According to GGA-PBEsol, C54 TiSi2 (at p = 7.5 GPa) has a mean density of states in a window of roughly ±0.2 eV centred on E_F of 0.354 states/eV per atom.
According to TPSS, trigonal Hg2AsBr [#156] has a mean density of states in a window of roughly ±0.2 eV centred on E_F of 0.274 states/eV per atom and a mean carrier speed at the Fermi energy of 6.863 10⁵ m/s.
At the PW91 level, rhombohedral HfTi [#166] shows a mean density of states in a window of roughly ±0.2 eV centred on E_F of 1.625 states/eV per atom and a mean carrier speed at the Fermi energy of 3.781 10⁵ m/s.
According to GGA-PBE, tetragonal Fe2Pt3Ni3 [#99] (ε_[001] = -2%, uniaxial) has a mean density of states in a window of roughly ±0.2 eV centred on E_F of 0.912 states/eV per atom, a spin polarisation of the electronic states near the Fermi level of -56.74 % and a highest spin moment of any atom of 3.027 μB.
At the revPBE level, tetragonal SrBaRhO4 [#107] (remark: doubtful) shows a mean density of states in a window of roughly ±0.2 eV centred on E_F of 0.562 states/eV per atom, a spin polarisation of the electronic states near the Fermi level of -24.65 % and a highest spin moment of any atom of 0.429 μB.
According to r²SCAN, MgCu2-type ZrV2 has a mean density of states in a window of roughly ±0.2 eV centred on E_F of 2.048 states/eV per atom.
According to r²SCAN, Heusler Ni2MgIn [Fm-3m] has a mean density of states in a window of roughly ±0.2 eV centred on E_F of 0.610 states/eV per atom and a mean carrier speed at the Fermi energy of 5.687 10⁵ m/s.
According to GGA-PBEsol, trigonal TaWC2 [#156] (ε_[1-100] = -3.6%, uniaxial) has a mean density of states in a window of roughly ±0.2 eV centred on E_F of 0.629 states/eV per atom and a mean carrier speed at the Fermi energy of 3.188 10⁵ m/s.
At the GGA-PBEsol level, tetragonal ZrCuPb2 [#129] shows a mean density of states in a window of roughly ±0.2 eV centred on E_F of 0.510 states/eV per atom.
At the DFT-LDA level, B2 LuAu (-3% (111) biaxial strain) shows a mean density of states in a window of roughly ±0.2 eV centred on E_F of 0.493 states/eV per atom and a mean carrier speed at the Fermi energy of 6.901 10⁵ m/s.
According to r²SCAN, an ultrathin sheet of MoReS4 has a mean density of states in a window of roughly ±0.2 eV centred on E_F of 0.554 states/eV per atom.
According to GGA-PBE, La2Al3In [Pmm2] (-1% biaxial strain in the (001) plane) has a mean density of states in a window of roughly ±0.2 eV centred on E_F of 0.511 states/eV per atom.